First-principles data

| formula | symmetry | case | method | remark | γ$_{surf}$ [J/m^2] |
|---|---|---|---|---|---|
| Ra$_{2}$PbTeO$_{6}$ (110) | Fm-3m | 9.2 Å film | HISS | doubtful: it includes the strain energy of another functional's geometry | 0.75 |